Computed values

[PBEsol] Si(100)-(2×1), with one H on each dimer atom, band of the twist of CH2 bonded to two C (mixed with the twist of CH2 bonded to C and Si; one mode per cell) at the reacting site after the step Si-H* + Si(nPr)Cl3 → Si-Si(nPr)Cl2* + HCl, 1.2 nm² cell (remark: the product may have lower forms): ω_harm = 1263 cm^-1
[PBEsol at r2SCAN's lattice] monoclinic HfO2 in P2_1/c, monoclinic, substitutional silicon on the hafnium site complexed with substitutional tantalum on the hafnium site, charge +1, C1 symmetry, local vibrational mode: the 2nd highest of 2, mainly a stretch of O-Si (remark: its lab check passed, but had no case like this; may lie within the host's longitudinal optical band): harmonic vibrational wavenumber = 830 cm^-1